DFT results

Ta2VRh (Fm-3m), (331) surface | r2SCAN | surface energy 2.91 J/m2
ZnSi2 (P6_3/mmc), (10-12) face | r²SCAN+D4 | surface energy 0.76 J/m2
KCd4P3 (R-3m), (0001) face | r²SCAN+rVV10 | surface energy 0.55 J/m2
TlNbI6 (R3), (10-11) face | r²SCAN+rVV10 | surface energy 0.17 J/m2